{"formula": "reaction SiH2Br* → SiHBr* + H* on Si-terminated ZrSi2(021) (axes c < a < b)", "xc": "harmonic transition-state theory on rev-vdW-DF2", "remark": "this method missed its lab check on barriers", "log10 of the forward rate constant in s⁻¹ at 200 °C": 8.3, "log10 of the forward rate constant in s⁻¹ at 300 °C": 9.1, "log10 of the forward rate constant in s⁻¹ at 400 °C": 9.6, "base-10 logarithm of the per-site reverse rate constant in s⁻¹ at 300 °C and unit coverages": 5.9}
{"formula": "gaseous B(OiPr)2", "case": "name: diisopropoxoboron", "xc": "binary-encounter-Bethe (BEB) theory on Hartree-Fock orbitals with an ωB97M-V threshold", "remark": "not checked against measurements", "electron-impact ionisation rate coefficient for Maxwellian electrons at kT = 2 eV [m³/s]": 4.6e-16, "electron-impact ionisation rate coefficient for Maxwellian electrons at kT = 3 eV [m³/s]": 3.2e-15, "electron-impact ionisation rate coefficient for Maxwellian electrons at kT = 5 eV [m³/s]": 2.1e-14, "electron-impact ionisation rate coefficient for Maxwellian electrons at kT = 10 eV [m³/s]": 1.2e-13}
{"formula": "diffusion of the Al self-interstitial along the coincidence interface of Al-terminated θ-CuAl2(001) with TiN(001)", "case": "1:4 supercell match, relative rotation 0°, with the strain (0.3% and 0.3%) applied to TiN", "xc": "DFT-PBEsol", "remark": "the same calculation in r2SCAN missed its lab check; an idealized interface; the defect's lowest form includes an antisite, and might come apart", "defect segregation energy, E_seg, from the CuAl2 bulk to the boundary (negative for attraction) [eV]": -1.03}
{"formula": "C impurity in the Σ5 (001) twist GB of fcc Rh", "case": "one impurity atom per 0.72 nm²", "xc": "DFT-PBEsol", "remark": "the same calculation in r2SCAN missed its lab check", "segregation energy from interstitial solution in bulk rhodium to the energetically most favourable site (negative if bound) [eV]": -0.63}
{"formula": "(001)-oriented TiO2/GeO2 superlattice in the rutile structure", "case": "1 and 3 cation planes in turn, stress-free, space group Cmmm", "xc": "r²SCAN+rVV10", "remark": "not checked against measurements", "ECoN(Ge)": 6, "maximum displacement of germanium atoms from their ideal sites [Å]": 0.01, "maximum displacement of oxygen atoms from their ideal sites [Å]": 0.04}
{"formula": "hexagonal Ni3Sn", "sg": "P63/mmc, no. 194", "case": "structure optimized with r2SCAN", "xc": "r²SCAN + spin-orbit coupling + Boltzmann transport with a constant mean free path", "remark": "not checked against measurements", "Δρ⊥/ρ0 (orbital, averaged over three axes, Bλ = 100 T·nm) [%]": 1.3, "Δρ⊥/ρ0 (orbital, averaged over three axes, Bλ = 1000 T·nm) [%]": 34, "three-axis-averaged longitudinal orbital magnetoresistance at Bλ = 100 T·nm [%]": 0.51, "three-axis-averaged longitudinal orbital magnetoresistance at Bλ = 1000 T·nm [%]": 13}
{"formula": "Al–Cl bond cleavage in adsorbed AlCl on Mo(110), leaving Al* and Cl*", "xc": "optB88-vdW//rev-vdW-DF2", "remark": "this method puts whole depositions too far uphill", "energy change of the surface reaction, each species adsorbed on its own [eV]": -0.31}
{"formula": "interstitial hydrogen in amorphous indium zinc oxide (In:Zn = 1:3)", "case": "realization no. 2 of the 153-atom cell", "xc": "HISS", "remark": "a learned potential made the glass; not checked against measurements", "Ec − E(+1/-1) between the ground-state sites of the two charge states (q = -1: hydride only) [eV]": -0.84, "energy separation EC − ET for the +1/-1 transition between the lowest-energy sites of the two charge states [eV]": -0.60}
{"formula": "removal of one chlorine atom from an isolated SnFCl molecule to leave SnF", "xc": "B2GP-PLYP-D3(BJ)//ωB97X-D3(BJ)", "remark": "not checked against measurements", "BDE at 0 K [eV]": 4.02}
{"formula": "low-density amorphous structure of InGaZnO4 at 5.53 grams per cubic centimetre", "case": "In atom (neighbours O at 2.04, 2.07, 2.15 and 2.16 Å; nearest metal Ga at 3.10 Å; 2.19 Å from the defect) at an O vacancy (charge +1; the missing O was bonded to 2 In and 1 Ga; nearest metals In at 2.0 Å, In at 2.2 Å, Ga at 2.8 Å, Zn at 3.8 Å and Zn at 4.0 Å)", "xc": "HSE06 on r²SCAN geometries", "remark": "not checked against measurements; a learned potential made the glass; this method's Ga and In couplings were 30 to 70% too small in two measured radicals; the isotropic part lacks core polarization; this form is never the stable one in HSE06", "¹¹⁵In isotropic hyperfine coupling constant [MHz]": 696, "principal value of A(¹¹⁵In) with the smallest magnitude [MHz]": 655, "A_mid(¹¹⁵In) (hyperfine principal value of intermediate magnitude) [MHz]": 662, "principal ¹¹⁵In hyperfine coupling constant of greatest magnitude [MHz]": 773}
{"formula": "hexagonal ZnO", "sg": "P63mc, no. 186", "case": "tellurium on an oxygen site at an I2-type (0001) stacking fault, net charge 0 e", "xc": "DFT-r2SCAN", "Bader charge of Te at the site nearest the fault plane [e]": -0.64, "nearest-neighbour distance of Te at the site closest to the fault plane [Å]": 2.469, "Bader charge on Te in the bulk-like region far from the fault [e]": -0.66, "Te nearest-neighbour distance far from the fault plane [Å]": 2.473, "relaxation volume Ω_rel in the bulk-like region distant from the fault [Å^3]": 21.0}
{"formula": "N-covered RhAl(110) (CsCl structure type), 6.0 N atoms nm⁻², random deposition followed by annealing", "case": "averaged over 2 independent structures, in-plane cell area 100 Å²", "xc": "DFT-r2SCAN", "remark": "some of the deposited atoms didn't stay", "d(Al–N), mean over bonds between added atoms and substrate [Å]": 1.83, "d(Rh–N), mean over bonds between added atoms and substrate [Å]": 2.13}
{"formula": "a shorted capacitor of wurtzite Al0.67Sc0.33N (0001) between Pt(110) electrodes", "case": "8 cation planes thick, ordered alloy with zigzag chains of the rarer cation, fcc Pt strained to fit the film, abrupt single-domain model", "xc": "TASK on r²SCAN+rVV10 geometries", "remark": "the same calculation in HSE06 missed its lab check; the electrode is strained by up to 6.5%", "EC − EF at the interface that the polarisation points away from [eV]": 2.47, "n-type Schottky barrier with polarisation pointing towards the interface [eV]": 2.29, "hole barrier Φh at the interface with negative bound polarization charge [eV]": 1.37, "Φp (P pointing toward the interface) [eV]": 1.56}
{"formula": "the gas-phase reaction WF5(NiPr2) → WF5 + NiPr2", "xc": "a collision-limit estimate on PBE0-D3(BJ)", "remark": "not checked against measurements", "log10 of the upper-bound first-order rate constant (s⁻¹) in the high-pressure limit at 200 °C": -10.1, "log10 of the upper-bound first-order rate constant (s⁻¹) in the high-pressure limit at 300 °C": -4.7, "log10 of the upper-bound first-order rate constant (s⁻¹) in the high-pressure limit at 400 °C": -1.0}
{"formula": "h-BN-like Al0.67Sc0.33N with 8.33% Y substitution on the cation sublattice, layers constrained to be planar", "case": "-1% biaxial strain relative to the wurtzite phase's (0001) plane, one Al28Sc16Y4N48 SQS cell", "xc": "DFT (LDA)", "remark": "not checked against measurements", "lattice parameter a [Å]": 3.277, "c-axis lattice parameter [Å]": 4.465}
{"formula": "otherwise clean Si0.75Ge0.25(001)-(2×1) coherently strained to Si (−1.0% strain)", "case": "reaction Cl* + H* → HCl(g) (recombinative desorption) at neighbouring atoms of two dimers in one row (Ge-Cl and Ge-H), slab model with a 2.36 nm² lateral cell", "xc": "HSE06-D3(BJ)//r²SCAN+rVV10", "remark": "r2SCAN+rVV10 missed its lab check on barriers; one random arrangement of the alloy; the saddle may be that of another motion", "activation energy barrier (Ea) [eV]": 1.33, "activation energy of the reverse reaction starting from the adsorbed products [eV]": 0.12, "Ea,overall incl. desorption (largest energy increase from any state to a later one) [eV]": 1.68}